Relaxed structures from a DFT study of randomly placed Zr vacancies in Zr4Al3 (P6/mmm); 6.2 per 100 lattice sites, or 11% of the Zr sites, begun with parallel moments

They can include metastable forms, forms that only their symmetry keeps from distorting, and reference structures, such as a clean host or a free molecule. Many lattices were held, and may come from another functional. Learned potentials proposed many of the starting structures, and made any amorphous part.

A periodic cell (90 Al and 107 Zr atoms), relaxed in PBEsol with the lattice free:
197
Lattice="-13.51 4.6883 0.0279 2.7218 4.6542 -15.5096 -8.0877 -14.0429 -5.1796" pbc="T T T"
Zr -13.478 -4.633 -19.54
Zr -8.122 -4.716 -19.432
Zr -18.828 -4.647 -19.376
Zr -10.789 -6.285 -18.256
Zr -8.097 -7.826 -18.242
Zr -5.385 -6.275 -18.181
Zr -10.797 -3.148 -18.203
Zr -13.471 -1.607 -18.194
Zr -16.165 -6.246 -18.095
Zr -16.156 -3.148 -18.113
Zr -8.114 -1.584 -18.105
Zr -13.492 1.523 -18.104
Zr -8.147 -4.785 -16.916
Zr -10.801 -0.046 -16.944
Zr -13.481 -4.702 -16.85
Zr -18.779 -4.633 -16.844
Zr -16.11 -0.078 -16.848
Zr 0.019 -0.028 -16.81
Zr -5.383 0.044 -16.13
Al 0.024 4.689 -15.655
Al -8.049 -9.384 -15.621
Al -9.438 -7.065 -15.59
Al -6.713 -7.056 -15.581
Al -12.123 -7.027 -15.579
Al -5.362 -4.723 -15.565
Al -9.46 -2.389 -15.551
Al -6.749 -2.411 -15.56
Al -5.453 4.743 -15.593
Al -6.763 7.072 -15.599
Al -10.816 -4.72 -15.529
Al -14.801 -2.39 -15.494
Al -12.15 -2.394 -15.515
Al -4 -2.391 -15.499
Al -17.508 -2.349 -15.528
Al -13.473 -0.041 -15.499
Al -8.158 -0.024 -15.511
Al -2.603 -0.009 -15.454
Al -14.809 2.316 -15.467
Al -12.143 2.325 -15.473
Al -9.478 2.338 -15.499
Al -1.282 2.336 -15.544
Al 1.37 2.335 -15.517
Al -6.806 2.398 -15.491
Al -4.004 2.379 -15.508
Al -10.818 4.683 -15.464
Al -9.463 7.032 -15.523
Al -17.427 -7.028 -15.405
Al -14.775 -7.029 -15.41
Al -16.111 -4.71 -15.393
Zr -2.739 4.753 -14.717
Zr -10.729 -9.4 -14.312
Zr -18.882 -4.725 -14.188
Zr -8.067 -4.721 -14.232
Zr -2.676 -4.671 -14.221
Zr -10.803 -0.039 -14.192
Zr -8.132 4.707 -14.125
Zr -13.461 4.635 -13.959
Zr -13.447 -4.691 -13.87
Zr -8.049 -10.906 -13.026
Zr -8.087 -7.806 -12.996
Zr -5.344 -6.285 -12.965
Zr -5.372 -3.148 -13.01
Zr -8.127 -1.581 -12.973
Zr -2.536 1.646 -12.963
Zr -5.342 3.198 -13.025
Zr -5.381 6.271 -12.99
Zr -10.814 -6.277 -12.941
Zr -10.816 -3.162 -12.914
Zr -13.486 -1.58 -12.883
Zr -2.576 -1.537 -12.909
Zr -13.468 1.544 -12.859
Zr -8.107 1.596 -12.936
Zr -10.8 3.161 -12.834
Zr -10.785 6.236 -12.822
Zr -15.896 -6.415 -12.585
Zr -5.292 0.064 -12.511
Zr -2.722 4.721 -11.865
Zr -10.706 -9.398 -11.784
Zr -8.032 -4.699 -11.684
Zr -2.712 -4.633 -11.687
Zr -10.765 -0.029 -11.688
Zr -18.877 -4.71 -11.648
Zr -8.055 4.702 -11.553
Zr -13.451 4.627 -11.048
Al -13.507 -9.207 -10.81
Zr -13.484 -4.715 -10.612
Al -6.751 -11.714 -10.452
Al -4.032 2.33 -10.47
Al -8.066 -9.365 -10.429
Al -9.398 -7.029 -10.388
Al -6.729 -7.018 -10.404
Al -4.048 -7.004 -10.365
Al -10.696 -4.697 -10.363
Al -5.365 -4.668 -10.436
Al -6.699 -2.336 -10.426
Al -4.066 -2.32 -10.445
Al -8.03 -0.018 -10.386
Al -2.743 -0.004 -10.404
Al -6.701 2.331 -10.404
Al -5.368 4.671 -10.377
Al -12.103 -7.073 -10.321
Al -9.373 -2.361 -10.347
Al -1.364 -2.386 -10.308
Al -14.873 -2.31 -10.34
Al -12.084 -2.307 -10.336
Al -13.475 -0.018 -10.325
Al -12.084 2.28 -10.258
Al -9.371 2.341 -10.294
Al -1.321 2.345 -10.343
Al -12.065 7.029 -10.259
Al -17.545 -6.959 -10.193
Al -16.211 -4.695 -10.215
Al -10.679 4.684 -10.211
Al -14.77 -7.123 -9.237
Zr -5.362 0.044 -9.18
Zr -10.712 -9.376 -9.137
Zr -5.455 -9.33 -9.065
Zr -8.098 -4.725 -8.963
Zr -16.127 -0.037 -9.022
Zr -10.729 -0.031 -9.005
Zr -8.015 4.647 -8.556
Zr -13.531 -10.666 -7.967
Zr -8.095 -10.937 -7.876
Zr -19.02 -7.826 -7.859
Zr -8.113 -7.803 -7.782
Zr -10.728 -6.233 -7.809
Zr -16.233 -3.067 -7.804
Zr -10.728 -3.14 -7.787
Zr -13.508 -1.589 -7.783
Zr -2.874 -1.616 -7.789
Zr -13.539 1.498 -7.768
Zr -2.79 1.494 -7.819
Zr -5.366 2.956 -7.824
Zr -7.987 -1.598 -7.738
Zr -8.016 1.464 -7.733
Zr -10.709 3.071 -7.726
Zr -10.58 6.261 -7.65
Zr -13.493 4.623 -7.429
Zr -16.257 -9.231 -7.154
Zr -13.579 -4.753 -7.218
Zr -5.425 -9.395 -6.551
Zr -10.74 -9.343 -6.59
Zr -16.202 -0.056 -6.496
Zr -10.797 -0.07 -6.519
Zr -8.224 -4.708 -6.407
Zr -5.397 0.027 -6.309
Al -14.895 -11.572 -5.397
Al -12.169 -11.637 -5.389
Al -14.863 -7.006 -5.448
Al -9.444 -11.694 -5.277
Al -6.743 -11.7 -5.258
Al -8.096 -9.373 -5.251
Al -18.893 -9.334 -5.273
Al -13.531 -9.302 -5.315
Al -17.543 -7.027 -5.297
Al -12.169 -7.003 -5.276
Al -16.206 -4.685 -5.275
Al -1.399 -2.375 -5.261
Al -1.335 2.307 -5.31
Zr -8.167 4.671 -5.331
Al -9.471 -7.023 -5.183
Al -6.768 -7.016 -5.176
Al -4.073 -7.04 -5.212
Al -10.84 -4.709 -5.203
Al -14.872 -2.381 -5.237
Al -12.181 -2.397 -5.221
Al -13.537 -0.043 -5.196
Al -2.724 -0.024 -5.24
Al -9.517 2.225 -5.203
Al -12.215 2.302 -5.244
Al -6.714 2.282 -5.17
Al -4.055 2.377 -5.233
Al -10.944 4.654 -5.249
Al -5.46 -4.691 -5.082
Al -9.45 -2.383 -5.143
Al -6.767 -2.363 -5.057
Al -4.103 -2.367 -5.139
Al -8.082 -0.049 -5.122
Zr -13.532 -4.738 -4.077
Zr -0.04 -0.027 -4.13
Zr -18.872 -4.688 -3.892
Zr -2.772 -4.718 -3.853
Zr -10.833 -0.051 -3.845
Zr -8.088 -4.674 -3.618
Zr -5.469 0.146 -2.823
Zr -2.692 1.608 -2.73
Zr -8.181 1.654 -2.677
Zr -10.876 3.135 -2.685
Zr -10.822 -3.17 -2.568
Zr -13.533 -1.577 -2.602
Zr -2.676 -1.564 -2.622
Zr -13.537 1.557 -2.628
Zr -5.405 -6.257 -2.53
Zr -5.435 -3.179 -2.525
Zr -8.171 -1.588 -2.517
Zr -0.024 0.004 -1.457
Zr -10.856 0.04 -1.336

A periodic cell (90 Al and 107 Zr atoms), relaxed in PBEsol with the lattice free:
197
Lattice="13.4905 -4.6662 5.2225 8.0818 14.0191 0.0506 -2.6613 4.7106 15.6136" pbc="T T T"
Al 1.357 2.316 0.188
Zr 2.683 4.734 1.415
Zr 5.377 9.257 1.375
Zr 8.078 1.54 2.619
Zr 5.381 3.093 2.619
Zr 10.818 6.225 2.606
Zr 8.089 7.809 2.629
Zr 7.976 11.047 2.639
Zr 10.779 12.631 2.626
Zr 5.394 6.227 2.663
Zr 13.437 11.113 2.655
Zr 7.914 14.205 3.023
Zr 10.699 9.567 3.222
Zr 5.428 0.011 3.752
Zr 10.787 0.03 3.939
Zr 13.465 4.591 3.869
Zr 8.098 4.698 3.895
Zr 5.407 9.335 3.897
Zr 2.698 4.738 3.96
Al 9.53 -2.446 5.015
Al 14.728 6.955 5.131
Al 13.274 9.361 5.087
Al 8.105 -0.002 5.199
Al 2.691 0.056 5.184
Al 6.736 2.343 5.224
Al 9.434 2.348 5.231
Al 1.366 2.377 5.247
Al 10.779 4.704 5.223
Al 16.163 4.655 5.238
Al 6.769 7.042 5.242
Al 17.51 6.982 5.231
Al 9.474 7.095 5.201
Al 8.178 9.403 5.179
Al 6.761 11.723 5.214
Al 9.452 11.704 5.162
Al 12.053 11.704 5.195
Al 14.765 11.763 5.196
Al 13.467 -0.027 5.302
Al 12.13 2.332 5.259
Al 14.823 2.321 5.254
Al 4.051 2.378 5.283
Al 5.394 4.685 5.262
Al 4.056 7.029 5.269
Al 12.072 7.04 5.25
Al 20.135 6.97 5.329
Al 12.125 -2.414 5.564
Zr 16.042 9.334 5.64
Zr 8.06 14.064 6.339
Zr 5.403 0.025 6.544
Zr 10.799 0.035 6.588
Zr 8.092 4.694 6.594
Zr 13.479 4.695 6.571
Al 18.81 9.196 6.556
Zr 5.42 9.381 6.563
Zr 2.712 4.698 6.726
Zr 10.785 9.384 6.781
Zr 8.089 -1.562 7.741
Zr 13.573 7.826 7.707
Zr 13.534 10.941 7.739
Zr 2.689 1.579 7.846
Zr 8.096 1.55 7.823
Zr 10.795 6.254 7.834
Zr 16.203 6.278 7.773
Zr 8.102 7.831 7.832
Zr 8.112 10.976 7.817
Zr 5.429 12.536 7.776
Zr 10.775 12.512 7.833
Zr 13.555 -1.422 7.945
Zr 13.493 1.562 7.889
Zr -0.002 3.122 7.904
Zr 5.39 3.14 7.902
Zr 10.789 3.14 7.855
Zr 16.191 3.146 7.86
Zr 5.414 6.254 7.878
Zr 2.716 7.8 7.909
Zr 16.251 9.383 8.695
Zr 5.444 -0.008 9.097
Zr 10.82 0.057 9.14
Zr 8.112 4.703 9.106
Zr 13.521 4.725 9.093
Zr 5.423 9.394 9.098
Zr 8.09 14.054 9.071
Zr 2.713 4.707 9.516
Al 18.94 9.384 10.21
Al 13.586 9.383 10.339
Al 12.171 -2.305 10.42
Al 8.118 -0.004 10.425
Al 10.813 4.688 10.449
Al 16.212 4.712 10.442
Al 9.448 7.01 10.42
Al 12.197 7.016 10.383
Al 17.568 7.044 10.374
Al 14.895 7.053 10.361
Al 2.717 9.393 10.442
Al 8.088 9.391 10.421
Al 4.069 11.728 10.442
Al 12.197 11.739 10.424
Al 14.886 11.671 10.358
Al 17.563 11.684 10.406
Al 13.51 0.036 10.521
Al 1.346 2.319 10.503
Al 4.07 2.324 10.493
Al 6.77 2.326 10.476
Al 9.452 2.341 10.477
Al 12.156 2.364 10.489
Al 14.859 2.367 10.501
Al 5.426 4.69 10.496
Al 6.756 7.04 10.468
Al 1.357 7.057 10.522
Al 4.082 7.074 10.462
Al 6.764 11.746 10.458
Al 9.443 11.763 10.457
Al 10.794 14.04 10.507
Al 5.416 14.067 10.473
Al 0.003 4.688 10.56
Al 6.743 16.371 10.551
Zr 10.844 9.378 11.332
Zr 16.27 9.31 11.626
Zr 10.831 0.025 11.84
Zr 8.077 4.674 11.816
Zr 13.523 4.699 11.806
Zr 5.447 9.402 11.789
Zr 13.461 14.07 11.905
Zr 8.115 14.062 11.954
Zr 10.838 6.279 13
Zr 16.217 6.295 13.025
Zr 8.128 7.822 13.006
Zr 13.527 7.869 12.963
Zr 8.133 10.934 13.031
Zr 13.544 10.943 12.991
Zr 18.926 10.929 13.047
Zr 8.106 1.53 13.126
Zr 13.512 1.558 13.137
Zr 5.458 3.073 13.095
Zr 10.812 3.118 13.085
Zr 5.39 6.276 13.067
Zr 2.729 10.897 13.053
Zr 5.425 12.487 13.094
Zr 10.843 12.477 13.104
Zr -0.025 3.072 13.158
Zr -0.068 6.245 13.186
Zr 10.798 15.524 13.188
Zr 5.415 15.621 13.193
Zr 10.869 9.364 14.167
Zr 16.223 9.377 14.247
Zr 8.108 4.671 14.329
Zr 13.516 4.697 14.346
Zr 5.458 9.358 14.302
Zr 10.863 0.05 14.416
Zr 13.471 14.062 14.537
Zr 8.14 14.006 14.742
Al 0.095 4.705 15.628
Al 5.484 4.689 15.632
Al 6.791 7.036 15.622
Al 9.486 7.033 15.63
Al 12.176 7.038 15.628
Al 14.873 7.049 15.643
Al 8.15 9.358 15.636
Al 13.535 9.392 15.629
Al 9.514 11.627 15.611
Al 1.368 11.687 15.637
Al 4.128 2.265 15.705
Al 6.782 2.333 15.711
Al 9.476 2.351 15.682
Al 10.811 4.682 15.684
Al 1.38 7.052 15.697
Al 4.107 7.066 15.684
Al 2.722 9.373 15.685
Al 4.067 11.683 15.656
Al 6.771 11.669 15.676
Al 12.204 11.695 15.676
Al 5.377 14.032 15.717
Al 9.471 16.329 15.746
Al 12.151 2.348 15.767
Al 17.555 11.744 15.795
Al 14.862 11.753 15.763
Al 6.775 16.335 15.794
Al 10.845 13.975 15.872
Al 16.193 14.076 15.898
Zr 2.815 4.637 16.512
Zr 10.845 9.317 16.95
Zr 8.127 4.728 17.025
Zr 13.455 4.698 17.035
Zr 5.438 9.376 16.998
Zr 16.201 9.402 16.992
Zr 10.878 -0.007 17.235
Zr 13.449 14.063 17.6
Zr 5.367 3.187 18.209
Zr 8.133 7.834 18.241
Zr 13.524 7.811 18.248
Zr 10.81 6.217 18.275
Zr 13.522 10.923 18.282
Zr 10.752 3.031 18.39
Zr 16.209 12.548 18.434
Zr 16.171 9.377 19.518
Zr 13.452 4.658 19.561
Zr 10.836 0.001 20.189

A periodic cell (90 Al and 107 Zr atoms), relaxed in PBEsol with the lattice free:
197
Lattice="13.45 -4.6627 5.2473 8.0622 13.9832 0.0156 -5.3777 0.0193 15.7528" pbc="T T T"
Al 6.756 11.655 0.024
Zr 2.693 4.641 1
Zr 5.401 9.354 1.341
Zr -0.004 -0.001 1.352
Zr 2.695 1.642 2.603
Zr 5.363 3.13 2.646
Zr 5.379 6.18 2.644
Zr 13.507 10.815 2.603
Zr 8.08 10.873 2.64
Zr 8.058 1.59 2.686
Zr 10.753 6.194 2.654
Zr 8.068 7.745 2.656
Zr 0.066 -0.027 3.925
Zr 5.426 0.01 3.913
Zr 2.662 4.621 3.927
Zr 13.441 4.625 3.878
Zr 10.798 9.263 3.914
Zr 16.133 9.33 3.887
Zr 5.391 9.361 3.872
Zr 10.772 -0.046 3.954
Zr 8.056 4.653 4.305
Al 12.084 11.657 5.053
Al 2.699 0.01 5.241
Al 14.79 2.344 5.245
Al 17.497 6.983 5.247
Al 13.476 9.308 5.221
Al 18.841 9.314 5.248
Al 6.735 -2.351 5.25
Al 9.41 -2.35 5.259
Al 12.104 -2.338 5.282
Al 8.089 -0.036 5.304
Al 13.409 -0.022 5.283
Al 1.375 2.337 5.301
Al 4.004 2.339 5.296
Al 6.709 2.301 5.308
Al 9.435 2.279 5.319
Al 12.103 2.303 5.29
Al 10.788 4.646 5.292
Al 5.298 4.654 5.322
Al 16.143 4.654 5.273
Al 4.006 6.963 5.28
Al 6.692 7.019 5.273
Al 9.427 7.006 5.28
Al 12.124 6.99 5.255
Al 14.799 6.985 5.253
Al 8.079 9.341 5.254
Al 9.416 11.649 5.297
Al 6.731 11.659 5.257
Zr -0.033 -0.02 6.555
Zr 5.394 0.015 6.566
Zr 13.453 4.676 6.6
Zr 5.37 9.346 6.601
Zr 10.741 9.288 6.589
Zr 16.164 9.26 6.582
Zr 10.75 -0.016 6.81
Zr 2.693 4.615 7.234
Zr 16.14 6.208 7.842
Zr 8.061 7.845 7.848
Zr 8.103 -1.585 7.929
Zr 13.522 -1.531 7.926
Zr 2.709 1.431 7.872
Zr 8.11 1.432 7.924
Zr 13.471 1.502 7.896
Zr 5.333 3.042 7.864
Zr 10.804 3.033 7.904
Zr 16.153 3.04 7.871
Zr 10.798 6.241 7.862
Zr 5.355 6.262 7.863
Zr 2.668 7.808 7.874
Zr 13.451 7.804 7.876
Zr 18.866 7.773 7.866
Zr 8.058 10.902 7.884
Zr 5.351 12.461 7.885
Zr 8.055 4.646 8.452
Zr -0.073 0.026 9.129
Zr 5.375 0.035 9.137
Zr 13.448 4.708 9.147
Zr 5.348 9.361 9.137
Zr 10.717 9.249 9.169
Zr 16.108 9.271 9.151
Zr 10.746 0.068 9.751
Al 1.29 2.341 10.401
Al 4.026 2.31 10.436
Al 6.715 2.356 10.435
Al 5.413 4.674 10.398
Al 10.726 4.692 10.429
Al 1.307 6.995 10.436
Al 6.731 6.995 10.437
Al 9.384 6.975 10.426
Al 6.712 -2.344 10.493
Al 9.402 -2.337 10.506
Al 12.124 -2.35 10.468
Al -2.721 0.049 10.48
Al 2.661 0.01 10.487
Al 8.006 0.002 10.521
Al 14.821 2.294 10.524
Al -1.407 2.409 10.489
Al 9.362 2.434 10.455
Al 12.135 2.394 10.506
Al -0.129 4.684 10.472
Al 16.138 4.663 10.495
Al 4.044 7.036 10.464
Al 12.077 7.003 10.474
Al 14.789 7 10.478
Al 17.477 7.006 10.492
Al 8.058 9.338 10.478
Al 13.426 9.322 10.533
Al 18.834 9.321 10.482
Al 2.66 9.357 10.479
Al 3.968 11.688 10.509
Al 6.692 11.685 10.495
Al 9.387 11.689 10.471
Al 13.525 -0.011 10.566
Al 12.087 11.658 10.553
Zr 2.667 4.654 11.425
Zr 8.026 4.657 11.686
Zr -0.021 0.033 11.822
Zr 5.359 -0.04 11.838
Zr 13.484 4.597 11.825
Zr 10.705 9.445 11.806
Zr 16.21 9.383 11.831
Zr 5.372 9.36 11.861
Zr 5.373 3.153 13.044
Zr 10.723 -3.112 13.079
Zr 2.69 -1.528 13.103
Zr 8.049 -1.54 13.133
Zr -2.694 1.566 13.123
Zr 2.691 1.624 13.082
Zr 8.061 1.623 13.077
Zr 13.389 1.667 13.1
Zr 0.058 3.135 13.057
Zr 10.738 3.16 13.069
Zr 5.405 6.211 13.052
Zr 16.088 6.241 13.116
Zr 0.015 6.252 13.099
Zr 2.681 7.773 13.073
Zr 8.071 7.758 13.075
Zr 2.653 10.898 13.124
Zr 8.072 10.855 13.11
Zr 13.449 10.891 13.143
Zr 5.357 12.463 13.141
Zr 10.714 0.089 14.004
Zr 2.693 4.686 14.27
Zr -0.012 0.038 14.394
Zr 5.382 0.015 14.398
Zr 13.441 4.616 14.403
Zr 8.09 4.694 14.352
Zr 5.39 9.335 14.393
Zr 10.759 9.36 14.395
Zr 16.113 9.356 14.417
Al 4.043 -2.302 15.735
Al 9.434 -2.244 15.733
Al 2.704 0.044 15.745
Al 8.137 0.036 15.743
Al -1.317 2.332 15.721
Al 9.448 2.326 15.73
Al 12.041 2.292 15.722
Al 4.036 2.379 15.744
Al 6.741 2.357 15.728
Al 0.059 4.684 15.732
Al 5.376 4.678 15.724
Al -1.316 7.036 15.73
Al 1.369 6.997 15.745
Al 4.043 6.984 15.737
Al 6.766 6.99 15.733
Al 2.698 9.337 15.74
Al 8.079 9.327 15.724
Al 6.731 11.661 15.749
Al 9.403 11.695 15.721
Al 6.724 -2.322 15.764
Al -2.674 0.013 15.774
Al -4.04 2.331 15.75
Al 1.371 2.377 15.751
Al 10.796 4.692 15.774
Al 9.495 7.019 15.767
Al 14.688 6.991 15.793
Al 13.39 9.306 15.845
Al 4.037 11.664 15.756
Zr 0.049 0.042 17.113
Zr 5.397 0.021 17.139
Zr 13.476 4.575 17.059
Zr 8.059 4.654 17.067
Zr 5.4 9.279 17.109
Zr 16.143 9.369 17.115
Zr 10.69 9.463 17.054
Zr 2.705 4.681 17.222
Zr 10.756 0.04 17.418
Al 12.042 6.995 18.036
Zr 5.392 -3.078 18.409
Zr 2.711 -1.525 18.367
Zr 8.048 -1.542 18.39
Zr 8.05 1.601 18.396
Zr 5.372 3.133 18.421
Zr 10.756 3.166 18.383
Zr 8.094 7.764 18.354
Zr 13.455 4.686 19.614
Zr 16.191 9.363 19.7
